First-principles data

KBaFeO3 (Cmce) by r2SCAN+U => vibrational free energy (50 K) 47 meV/atom, vibrational free energy (100 K) 43 meV/atom, vibrational free energy (200 K) 27 meV/atom, vibrational free energy (298 K) 2 meV/atom, vibrational free energy (600 K) -116 meV/atom, vibrational free energy (1000 K) -329 meV/atom
verneite (Na₂Ca₃Al₂F₁₄) by r2SCAN => vibrational free energy (50 K) 55 meV/atom, vibrational free energy (100 K) 54 meV/atom, vibrational free energy (200 K) 43 meV/atom, vibrational free energy (298 K) 24 meV/atom, vibrational free energy (600 K) -73 meV/atom, vibrational free energy (1000 K) -257 meV/atom
tetragonal titanium dodecaberyllide by r2SCAN => vibrational free energy (50 K) 92 meV/atom, vibrational free energy (100 K) 92 meV/atom, vibrational free energy (200 K) 90 meV/atom, vibrational free energy (298 K) 82 meV/atom, vibrational free energy (600 K) 28 meV/atom, vibrational free energy (1000 K) -95 meV/atom
AlSbO₄ (aluminium antimonate) (I4₁md, tetragonal) by r2SCAN => vibrational free energy (50 K) 84 meV/atom, vibrational free energy (100 K) 83 meV/atom, vibrational free energy (200 K) 79 meV/atom, vibrational free energy (298 K) 68 meV/atom, vibrational free energy (600 K) 2 meV/atom, vibrational free energy (1000 K) -137 meV/atom
SiP₂O₇ (silicon diphosphate) (P2₁/c, monoclinic) by r2SCAN => vibrational free energy (50 K) 109 meV/atom, vibrational free energy (100 K) 109 meV/atom, vibrational free energy (200 K) 105 meV/atom, vibrational free energy (298 K) 96 meV/atom, vibrational free energy (600 K) 42 meV/atom, vibrational free energy (1000 K) -80 meV/atom
YCrW₂O₈ (P2/c, monoclinic) by r2SCAN+U => vibrational free energy (50 K) 69 meV/atom, vibrational free energy (100 K) 68 meV/atom, vibrational free energy (200 K) 60 meV/atom, vibrational free energy (298 K) 44 meV/atom, vibrational free energy (600 K) -38 meV/atom, vibrational free energy (1000 K) -202 meV/atom
BaCrS₂ (P4/nmm, tetragonal) by r2SCAN => vibrational free energy (50 K) 31 meV/atom, vibrational free energy (100 K) 27 meV/atom, vibrational free energy (200 K) 7 meV/atom, vibrational free energy (298 K) -24 meV/atom, vibrational free energy (600 K) -161 meV/atom, vibrational free energy (1000 K) -402 meV/atom
Ga₂SbP (I-42d, tetragonal) by r2SCAN => vibrational free energy (50 K) 36 meV/atom, vibrational free energy (100 K) 32 meV/atom, vibrational free energy (200 K) 14 meV/atom, vibrational free energy (298 K) -14 meV/atom, vibrational free energy (600 K) -142 meV/atom, vibrational free energy (1000 K) -370 meV/atom
CeVO₄Cl (C2/m, monoclinic) by r2SCAN => vibrational free energy (50 K) 60 meV/atom, vibrational free energy (100 K) 57 meV/atom, vibrational free energy (200 K) 45 meV/atom, vibrational free energy (298 K) 24 meV/atom, vibrational free energy (600 K) -78 meV/atom, vibrational free energy (1000 K) -268 meV/atom
Cs₂HgPdCl₆ (I4/mmm, tetragonal) by r2SCAN+rVV10 => vibrational free energy (50 K) 21 meV/atom, vibrational free energy (100 K) 13 meV/atom, vibrational free energy (200 K) -17 meV/atom, vibrational free energy (298 K) -58 meV/atom, vibrational free energy (600 K) -228 meV/atom, vibrational free energy (1000 K) -512 meV/atom
BaAg₂SnS₄ (I222, orthorhombic) by r2SCAN => vibrational free energy (50 K) 28 meV/atom, vibrational free energy (100 K) 21 meV/atom, vibrational free energy (200 K) -4 meV/atom, vibrational free energy (298 K) -40 meV/atom, vibrational free energy (600 K) -192 meV/atom, vibrational free energy (1000 K) -454 meV/atom
Zn₅TeSe₄ (I-4m2, tetragonal) by r2SCAN => vibrational free energy (50 K) 27 meV/atom, vibrational free energy (100 K) 22 meV/atom, vibrational free energy (200 K) 0.0 meV/atom, vibrational free energy (298 K) -34 meV/atom, vibrational free energy (600 K) -179 meV/atom, vibrational free energy (1000 K) -432 meV/atom
PbSe₃ (P2₁/m, monoclinic) by r2SCAN+rVV10 => vibrational free energy (50 K) 18 meV/atom, vibrational free energy (100 K) 9 meV/atom, vibrational free energy (200 K) -24 meV/atom, vibrational free energy (298 K) -69 meV/atom, vibrational free energy (600 K) -249 meV/atom, vibrational free energy (1000 K) -548 meV/atom
YbBi₂O₄Br (P4/mmm, tetragonal) by r2SCAN => vibrational free energy (50 K) 46 meV/atom, vibrational free energy (100 K) 43 meV/atom, vibrational free energy (200 K) 27 meV/atom, vibrational free energy (298 K) 2 meV/atom, vibrational free energy (600 K) -115 meV/atom, vibrational free energy (1000 K) -328 meV/atom
Mg6PdO8 (Fm-3m) by r2SCAN => vibrational free energy (50 K) 74 meV/atom, vibrational free energy (100 K) 74 meV/atom, vibrational free energy (200 K) 69 meV/atom, vibrational free energy (298 K) 58 meV/atom, vibrational free energy (600 K) -11 meV/atom, vibrational free energy (1000 K) -158 meV/atom
MgIn₂VF₆ (Fm-3m, cubic) by r2SCAN+U => vibrational free energy (50 K) 38 meV/atom, vibrational free energy (100 K) 33 meV/atom, vibrational free energy (200 K) 14 meV/atom, vibrational free energy (298 K) -15 meV/atom, vibrational free energy (600 K) -145 meV/atom, vibrational free energy (1000 K) -376 meV/atom